Calculated properties

Within r2SCAN meta-GGA, orthorhombic VNiAl (Cmcm) is found to have an unscreened Drude plasma energy of 3.56 eV, an unscreened plasma energy (minimum over polarisation directions) of 3.07 eV, a ħω of the lowest plasmon of 17.63 eV, a total solar absorptance of an opaque surface of 43 %, a fraction of daylight transmitted by a 10-nm-thick film of 21 % and an energy width ΔE of the hyperbolic window of 0.00 eV.
La2AuZn3 (Pmm2) was studied in r2SCAN meta-GGA, where its unscreened Drude plasma energy equals 3.72 eV, its unscreened plasma energy (minimum over polarisation directions) equals 3.57 eV, its ħω of the lowest plasmon equals 12.22 eV, its −ε_1/ε_2 at 633 nm equals 0.63, its total solar absorptance of an opaque surface equals 34 % and its fraction of daylight transmitted by a 10-nm-thick film equals 34 %.
Within r2SCAN meta-GGA, Y2Pd2In3 (C2/m) is found to have an unscreened Drude plasma energy of 3.99 eV, an unscreened plasma energy (minimum over polarisation directions) of 3.72 eV, a ħω of the lowest plasmon of 12.21 eV, a −ε_1/ε_2 at 633 nm of 0.25, a total solar absorptance of an opaque surface of 39 % and a fraction of daylight transmitted by a 10-nm-thick film of 30 %.
Within r2SCAN meta-GGA, tetragonal Ca3NbPd12 (P4/mmm) is found to have an unscreened Drude plasma energy of 3.12 eV, an unscreened plasma energy (minimum over polarisation directions) of 3.05 eV, a ħω of the lowest plasmon of 8.95 eV, a −ε_1/ε_2 at 633 nm of 0.05, a total solar absorptance of an opaque surface of 44 % and a fraction of daylight transmitted by a 10-nm-thick film of 24 %.
Within r2SCAN meta-GGA, orthorhombic Ti2Co (Cmcm) is found to have an unscreened Drude plasma energy of 3.26 eV, an unscreened plasma energy (minimum over polarisation directions) of 2.39 eV, a ħω of the lowest plasmon of 16.36 eV, a total solar absorptance of an opaque surface of 43 %, a fraction of daylight transmitted by a 10-nm-thick film of 19 % and an energy width ΔE of the hyperbolic window of 0.00 eV.
tetragonal FeNi2AuN (P4/mmm) was studied in r2SCAN meta-GGA, where its unscreened Drude plasma energy equals 3.18 eV, its unscreened plasma energy (minimum over polarisation directions) equals 2.55 eV, its ħω of the lowest plasmon equals 14.87 eV, its total solar absorptance of an opaque surface equals 47 %, its fraction of daylight transmitted by a 10-nm-thick film equals 30 % and its energy width ΔE of the hyperbolic window equals 0.00 eV.
orthorhombic LaNi5P2 (Immm) was studied in r2SCAN meta-GGA, where its unscreened Drude plasma energy equals 2.99 eV, its unscreened plasma energy (minimum over polarisation directions) equals 2.71 eV, its ħω of the lowest plasmon equals 16.12 eV, its −ε_1/ε_2 at 633 nm equals 0.10, its total solar absorptance of an opaque surface equals 45 % and its fraction of daylight transmitted by a 10-nm-thick film equals 34 %.
Within r2SCAN meta-GGA, tetragonal Ni5Pt (P4/mmm) is found to have an unscreened Drude plasma energy of 6.94 eV, an unscreened plasma energy (minimum over polarisation directions) of 6.25 eV, a −ε_1/ε_2 at 633 nm of 0.81, a total solar absorptance of an opaque surface of 25 %, a fraction of daylight transmitted by a 10-nm-thick film of 19 % and an energy width ΔE of the hyperbolic window of 0.00 eV.
Within r2SCAN meta-GGA, Zr3Pd2Zn (P4/mmm) is found to have an unscreened Drude plasma energy of 4.28 eV, an unscreened plasma energy (minimum over polarisation directions) of 3.76 eV, a ħω of the lowest plasmon of 12.65 eV, a −ε_1/ε_2 at 633 nm of 0.47, a total solar absorptance of an opaque surface of 37 % and a fraction of daylight transmitted by a 10-nm-thick film of 33 %.
Within r2SCAN+rVV10, tetragonal Sn4BiSb5 (I4/mmm) is found to have an unscreened Drude plasma energy of 7.89 eV, an unscreened plasma energy (minimum over polarisation directions) of 7.79 eV, a ħω of the lowest plasmon of 5.06 eV, a −ε_1/ε_2 at 633 nm of 1.8, a total solar absorptance of an opaque surface of 14 % and a fraction of daylight transmitted by a 10-nm-thick film of 14 %.
Within r2SCAN meta-GGA, monoclinic Au2InSn (Pm) is found to have an unscreened Drude plasma energy of 7.69 eV, an unscreened plasma energy (minimum over polarisation directions) of 7.02 eV, a ħω of the lowest plasmon of 11.40 eV, a −ε_1/ε_2 at 633 nm of 1.4, a total solar absorptance of an opaque surface of 18 % and a fraction of daylight transmitted by a 10-nm-thick film of 19 %.
Within r2SCAN meta-GGA, trigonal Ba3SnSb2O9 (P-3m1) is found to have an unscreened Drude plasma energy of 2.53 eV, an unscreened plasma energy (minimum over polarisation directions) of 2.45 eV, a ħω of the lowest plasmon of 1.80 eV, an onset of interband transitions of 0.32 eV, a transparency window width above the plasmon energy of 0.00 eV and a total solar absorptance of an opaque surface of 61 %.